formula; space group; system; theory; result
orthorhombic GeSi3O8; Cmmm, #65; -; PBE; "calculated largest energy gap near the Fermi level 4.011 eV; calculated HOMO-LUMO energy gap ΔEHL 4.011 eV"
monoclinic HfZrSe4; P2_1/m, #11; 2D sheet, layer number N = 1; PBE+D3(BJ); "nearest-neighbor distance averaged over all atoms 2.677 Å; thickness excluding van der Waals radii 3.189 Å; lattice parameter along the a axis 3.756 Å; b lattice parameter 12.94 Å"